Computed values

Calculations on the band of the Si-O stretch of OH bonded to Si (mixed with the bend of OH bonded to Si; motion of the slab's own bonds; the higher in wavenumber of 2 such; 2 modes per cell) at the reacting site after the step O-H* + Si(nPr)(OMe)3 → O-Si(OMe)3* + C3H8 on amorphous SiO2 surface model (OH coverage = 4.1 nm⁻²) (1.5 nm² surface cell) with r2SCAN+rVV10 (remark: such values missed their lab check in r2SCAN+rVV10; one small patch, and a learned potential made the glass; the product may have lower forms) yield a min. harmonic freq. in the band of 985 1/cm, a harmonic vibrational frequency of the band's highest mode of 1001 1/cm, a harmonic vibrational wavenumber for light polarised along the surface normal of 1000 1/cm and a harmonic frequency for in-plane polarization of 986 1/cm.
With r2SCAN+rVV10, we obtain for the band of the antisymmetric deformation of CH3 bonded to C (6 modes per cell) at the reacting site after the step O-H* + Si(OEt)4 → O-Si(OEt)3* + EtOH on amorphous InGaZnO4 surface model (OH coverage = 6.9 nm⁻²) (1.2 nm² surface cell) (remark: such values missed their lab check in r2SCAN+rVV10; one small patch, and a learned potential made the glass; the product may have lower forms) a min. harmonic freq. in the band of 1464 1/cm and a harmonic vibrational frequency of the band's highest mode of 1481 1/cm.
With r2SCAN+rVV10, we obtain for the band of the Si-H stretch of SiH bonded to three Si (5 modes per cell) at the reacting site before the step Si-H* + Hf(MeCp)2Me(OMe) → Si-Hf(MeCp)2(OMe)* + CH4 on H/Si(100)-(2×1) at 1 ML coverage (one H on each dimerized Si) (1.2 nm² surface cell) a min. harmonic freq. in the band of 2152 1/cm and a harmonic vibrational frequency of the band's highest mode of 2161 1/cm.